{"formula": "monoclinic HfO₂(001) after fluorination, with 7.6 F atoms/nm² in bridge sites", "case": "O atom (bonded to H and C; donating an H bond to O) of intact adsorbed acetic acid, coverage 0.95 per nm²", "xc": "r2SCAN+rVV10", "remark": "one of several forms of this termination; the surface is metastable, as it has a lower form", "bond length d(O-H) [angstrom]": 1.05, "bond length d(O-C) [angstrom]": 1.29, "r(H···O) as hydrogen-bond donor [angstrom]": 1.45, "height h above the top non-H atom of the adsorbate-free slab [angstrom]": 2.1}